At the r2SCAN+rVV10 level, C₁₆H₈Cl₃Cu₂N₄S₄Se₄ in #2 shows a mean Bader charge on chlorine atoms of -0.69 e.
At the r2SCAN+rVV10 level, Na₂TlGa₃I₆ in #12 shows an I 5p orbital occupancy per atom of 5.3 and a normalized first moment of the occupied I 5p projected density of states about the VBM of -2.31 eV.
According to r2SCAN+U, Ca₂PbCuF₈ in #2 has an electric field gradient V_zz at Cu of -17.6 ×10²¹ V/m², an EFG asymmetry parameter η at the Cu site of 0.17, an unsigned quadrupole coupling constant (QCC) of Cu of 93.7 MHz and a maximum copper nuclear quadrupole resonance (NQR) frequency of 47.0 MHz.
At the r2SCAN meta-GGA level, ScZr₂NiIr₂Al₃ in #38 shows a Fermi-level DOS including spin-orbit effects of 0.59 per eV per atom and a cohesive energy per atom with spin-orbit coupling (SOC) of 5.71 eV atom⁻¹.
At the r2SCAN meta-GGA level, WRh₃Ir₂ in #59 shows a mean interband ε″ (800–2500 nm) of 85.
At the r2SCAN meta-GGA level, ZrIrSn in #189 shows a mean Bader charge on zirconium atoms of 1.71 e, a mean Bader charge on iridium atoms of -1.89 e and a mean Bader charge on tin atoms of 0.18 e.
According to r2SCAN+U+rVV10, Cs₂MnInCl₆ in #166 has a cell volume per atom of 29 Å^3/atom.
At the r2SCAN+rVV10 level, BaAg₂SnTeSe₃ in #1 shows a B_0 of 32 GPa.
According to r2SCAN meta-GGA, SrIrGe₂Si in #107 has a cell volume per atom of 20 Å^3/atom.
According to r2SCAN+rVV10, InTeS in #63 has a hyperbolic bandwidth of 1.21 eV and a mean interband ε″ (800–2500 nm) of 1.9.
According to r2SCAN meta-GGA, TiSb₂ in #12 has a heat of formation of -0.4 eV atom⁻¹.
At the r2SCAN meta-GGA level, Ca₂MnTcN₄ in #59 shows a shortest Tc–N bond length of 1.81 Å, a shortest Mn–N bond length of 1.97 Å and a shortest Ca–N bond length of 2.37 Å.